hydroxylated (-111)-oriented monoclinic HfO$_2$ surface with 2.3 × 10¹⁴ terminal and 2.3 × 10¹⁴ bridging OH per cm², band of the O-H stretch of OH bonded to Hf (one mode per cell) at the reacting site before the step O-H* + SiH3(NSi2H6) → O-SiH3* + disilazane, 1.3 nm² cell by rev-vdW-DF2 (remark: not checked against measurements) -> IR intensity per cell with the field normal to the surface 12 km/mol
hydroxylated (101) face of α-cristobalite SiO$_2$ with 4.9 OH nm⁻² present as single silanols, band of the Si-O stretch of OH bonded to Hf and Si (mixed with the torsion of OH bonded to Si; 2 modes per cell) at the reacting site before the step Hf-O-H* + TiCl4 → Hf-O-TiCl3* + HCl (earlier: HfCl4 binds at O-H and loses Cl as HCl, then H2O replaces the grafted group's Cl with OH, releasing HCl (three times)), 1.6 nm² cell by GGA-PBEsol (remark: not checked against measurements; rough, from few k-points) -> infrared intensity per cell, sum of the two in-plane polarizations 300 km/mol
clean Ru(0001) surface, band of the in-plane vibration of H bonded to three Ru (mixed with the up-and-down vibration of H bonded to three Ru; the highest in wavenumber of 3 such; one mode per cell) at the reacting site after the step SiH2Cl* → SiH2* + Cl* (earlier: SiH2Cl2 dissociates at its bond to Cl), 1.0 nm² cell by rev-vdW-DF2 (remark: not checked against measurements; two H had left the Si atom beforehand, which the equation doesn't show; the product may have lower forms) -> IR intensity per cell with the field normal to the surface 0.1 km/mol
a-InGaZnO$_4$ surface at a coverage of 6.9 OH/nm², band of the O-H stretch of hydrogen-bonded OH bonded to Al and In (one mode per cell) at the reacting site before the step O-H* + O-AlCl2* → (O)2AlCl* + HCl (earlier: AlCl3 monomer binds at O-H and loses Cl as HCl), 1.2 nm² cell by GGA-PBEsol (remark: not checked against measurements; one small patch, and a learned potential made the glass; other bonds also changed, which the equation doesn't show; rough, from few k-points) -> infrared intensity per cell, sum of the two in-plane polarizations 1100 km/mol
clean Ir(111) surface, band of the Ru-O stretch of O bonded to Ru (one mode per cell) at the reacting site after the step RuO4 → RuO3* + O*, 1.0 nm² cell by GGA-PBEsol (remark: not checked against measurements; the product may have lower forms) -> IR intensity per cell with the field normal to the surface 68 km/mol
clean Mo(110) surface, band of the Ga-C stretch of CH3 bonded to Ga (one mode per cell) at the reacting site after the step GaMe3 → GaMe2* + Me*, 1.1 nm² cell by rev-vdW-DF2 (remark: not checked against measurements; the product may have lower forms) -> IR intensity per cell with the field normal to the surface 5.4 km/mol
hydroxylated α-Al2O3(0001), with 15.3 bridging OH per nm², band of the symmetric Ru-C stretch of CH bonded to two C and Ru (one mode per cell) at the reacting site after the step O-H* + RuCp2 → O-Ru(C5H5)* + CpH, 1.4 nm² cell by GGA-PBEsol (remark: not checked against measurements; the product may have lower forms; less sure, as it couples to atoms that were held; rough, from few k-points) -> infrared intensity per cell, sum of the two in-plane polarizations 87 km/mol
β-Si$_3$N$_4$(0001) surface terminated with 6.0 NH$_2$ and 6.0 NH per nm², band of the bend of NH bonded to two Si (2 modes per cell) at the reacting site before the step N-H* + Si(nPr)Cl3 → N-Si(nPr)Cl2* + HCl, 1.5 nm² cell by rev-vdW-DF2 (remark: not checked against measurements) -> IR intensity per cell with the field normal to the surface 22 km/mol
clean Al(111) surface, band of the rock of CH3 bonded to N (the highest in wavenumber of 3 such; one mode per cell) at the reacting site before the step SiMe3* → SiMe2* + Me* (earlier: SiMe3(NMe2) dissociates at its bond to NMe2), 1.1 nm² cell by rev-vdW-DF2 (remark: not checked against measurements) -> IR intensity per cell with the field normal to the surface 1.4 km/mol
AlN(10-10), clean surface, band of the rock of CH3 bonded to N (mixed with the antisymmetric N-C stretch of CH3 bonded to N; the lower in wavenumber of 2 such; 12 modes per cell) at the reacting site after the step Hf(NMe2)4 → Hf(NMe2)3* + NMe2*, 0.9 nm² cell by rev-vdW-DF2 (remark: not checked against measurements; the product may have lower forms) -> IR intensity per cell with the field normal to the surface 4.2 km/mol
clean Co(0001) surface, band of the symmetric C-H stretch of CH3 bonded to C (one mode per cell) at the reacting site after the step EtSH → SEt* + H* (EtSH dissociates at a bond to H), 0.8 nm² cell by rev-vdW-DF2 (remark: not checked against measurements; the product may have lower forms) -> IR intensity per cell with the field normal to the surface 3.9 km/mol
clean Au(111) surface, band of the antisymmetric deformation of CH3 bonded to Si (mixed with the umbrella of CH3 bonded to N; 7 modes per cell) at the reacting site after the step SiMe3(NMe2) → SiMe3* + NMe2*, 1.2 nm² cell by GGA-PBEsol (remark: not checked against measurements; the real surface's full reconstruction is left out; the product may have lower forms) -> IR intensity per cell with the field normal to the surface 3.2 km/mol
clean (2 × 1) Si(001) surface, band of the Si-Si stretch of SiH2 bonded to Cl and Si (mixed with the motion of the slab's own bonds; one mode per cell) at the reacting site after the step SiH3Cl(g) → SiH2Cl* + H* (at the two atoms of one dimer (bare Si and bare Si)), 2.4 nm² cell by r2SCAN+rVV10 (remark: not checked against measurements; the product may have lower forms) -> IR intensity per cell with the field normal to the surface 0.3 km/mol
rutile-phase TiO$_2$(110), clean, band of the symmetric Mo-O stretch of O bonded to Mo and two Ti (mixed with the Mo-O stretch of O bonded to Mo and Ti; one mode per cell) at the reacting site after the step MoO2Cl2 → MoO2Cl* + Cl*, 1.1 nm² cell by GGA-PBEsol (remark: not checked against measurements; the product may have lower forms; less sure, as it couples to atoms that were held) -> IR intensity per cell with the field normal to the surface 30 km/mol